Computed values

Q: What does DFT (PBE) give for CoRu3 in P-6m2, #187 (constrained to the CoCu3 lattice)?
A: The mean distance to the closest neighbouring atom is 2.516 Å and the average of the 12 shortest interatomic distances from the Ru site is 2.552 Å.